the dissociation of adsorbed CH3CH2OH into adsorbed CH3CHOH and H on CH3-precovered Ru(0001) (5.9 CH3 per nm²) (lateral cell area: 1.02 nm²) was studied in harmonic transition-state theory on RPBE//rev-vdW-DF2, where its log10(k_rev/s⁻¹) at 300 °C, per site at unit coverages equals 6.2 and its base-10 logarithm of the reaction probability per incident gas molecule at 300 °C, if not blocked by the layer equals -16.8.